{"formula": "BaSrZnTeO6", "sg": "F-43m", "xc": "revPBE", "remark": "doubtful: it includes the strain energy of another functional's geometry", "energy of mixing from Ba2ZnTeO6 and Sr2ZnTeO6 in the Fm-3m structure [meV/atom]": 5.149}